DFT results

With ωB97X-D3(BJ), we obtain for the product complex (PC) of the gas-phase protolysis reaction RhF6 + (CH3)3CNH2 → Rh((CH3)3CNH)F5 + HF (quartet) a H-F distance (bond that the reaction forms) of 0.96 Å and a H-F Mayer bond order (bond that the reaction forms) of 0.88.
Calculations on the PtF6 + H2O2 → Pt(OOH)F5 + HF TS (protolysis, gas phase) (triplet path) with ωB97X-D3(BJ) yield a H-F distance (forming bond) of 0.95 Å and a H-F Mayer bond order (forming bond) of 0.89.
Calculations on an intermediate in the formation of IrF4I2 and HF from IrF5I and HI by vapor-phase protonolysis (quartet, whose only reacting bonds are the old Ir-F and the new H-F) with ωB97X-D3(BJ) yield a H-F distance (bond that the reaction forms) of 0.97 Å and a H-F Mayer bond order (bond that the reaction forms) of 0.81.
Calculations on the gas-phase protolysis IrH2F4 + H2 → IrH3F3 + HF with ωB97X-D3(BJ) yield a H-F distance (new bond in the second product) of 0.93 Å and a H-F Mayer bond order (new bond in the second product) of 0.97.
Calculations on the pre-reaction complex of the gas-phase protolysis GaF3 + H2O2 → Ga(OOH)F2 + HF (singlet) with ωB97X-D3(BJ) yield a H-F distance (bond that the reaction forms) of 1.81 Å and a H-F Mayer bond order (bond that the reaction forms) of 0.07.
Calculations on the transition state of the gas-phase protolysis RhF6 + CH3CH(CH3)OH → Rh(CH3CH(CH3)O)F5 + HF (doublet path) with ωB97X-D3(BJ) (remark: spin-contaminated) yield a H-F distance (forming bond) of 0.94 Å and a H-F Mayer bond order (forming bond) of 0.91.
Calculations on the protolytic ligand substitution of RhF6(g) with CH3CH(CH3)OH(g) that produces Rh(CH3CH(CH3)O)F5(g) and releases HF(g) with ωB97X-D3(BJ) yield a H-F distance (new bond in the second product) of 0.93 Å and a H-F Mayer bond order (new bond in the second product) of 0.97.
With ωB97X-D3(BJ), we obtain for the transition state of the gas-phase protolysis WOF4 + H2O2 → WO(OOH)F3 + HF (singlet path) a H-F distance (forming bond) of 1.17 Å and a H-F Mayer bond order (forming bond) of 0.47.
Calculations on the encounter complex of the gas-phase protolysis MoO2F2 + (CH3)3CNH2 → MoO2((CH3)3CNH)F + HF (singlet) with ωB97X-D3(BJ) yield a H-F distance (bond that the reaction forms) of 2.28 Å and a H-F Mayer bond order (bond that the reaction forms) of 0.00.